- VTi4 (space group I4/m, no. 87): vdW-DF-C09 (remark: doubtful: it includes the strain energy of another functional's geometry) ΔEf 0.08 eV atom⁻¹
- RaNa4P2 (space group R-3m, no. 166): r²SCAN lowest optical-branch frequency at the BZ center (negative for an imaginary mode) 57.63 1/cm
- ordered Mg0.8Zn0.2O (space group I4/mmm, no. 139), +2.4% (001) biaxial strain, out-of-plane dimension fixed: SCAN+rVV10 computed Eg 3.24 eV
- Li2RaGeSe4 (space group I-42m): HSE computed Eg 2.41 eV
- RbNaZnS2 (space group C2/c), +5.4% shear strain between [010] and [100]: GGA-PBEsol lowest optical-branch frequency at the BZ center (negative for an imaginary mode) 41.57 1/cm, orientationally averaged electronic relative permittivity εr,∞ 4.124, isotropically averaged refractive index n(λ → ∞) 2.031
- GaCuAg4As (space group P4/mmm, no. 123): HSE (remark: doubtful: it relaxed to a cell whose proportions differ from the given one's by over 8%) lowest optical-branch frequency at the BZ center (negative for an imaginary mode) 29.26 1/cm
- TiHfTaGe6 (space group P2): r²SCAN (remark: without LO-TO splitting) highest phonon wavenumber at q = 0 (without LO–TO splitting) 275 1/cm
- ordered Ta0.5Nb0.5N (space group P-6, no. 174): GGA-PBEsol bulk modulus K 320 GPa
- Pt3Ca2Si (space group R-3m, no. 166): GGA-PBEsol in-plane ρ0 × λ (⊥ c) 18.56 10⁻¹⁶ Ω m², ρλ along the c-axis 7.898 10⁻¹⁶ Ω m², isotropic Poisson ratio (VRH) 0.314, longitudinal acoustic velocity (polycrystalline average) 4.453 km/s, vt (polycrystal) 2.320 km/s, θD from the mean sound velocity 297.2 K
- SrBaS2O8 (space group R-3, no. 148), at 10 GPa: r²SCAN lowest optical-branch frequency at the BZ center (negative for an imaginary mode) -42.20 1/cm
- ZnCd5Se4Te2 (space group P3m1, no. 156): GGA-PBEsol lowest optical-branch frequency at the BZ center (negative for an imaginary mode) 19.72 1/cm, direction-averaged lattice contribution to the thermal conductivity at room temperature 2.340 W m⁻¹ K⁻¹, lattice contribution to the thermal conductivity normal to the c axis at room temperature 2.477 W m⁻¹ K⁻¹, average lattice thermal conductivity of the isotopically pure crystal at room temperature 2.365 W m⁻¹ K⁻¹
- TaZr3CN3 (space group Amm2, no. 38): r²SCAN volume 11.9 Å^3/atom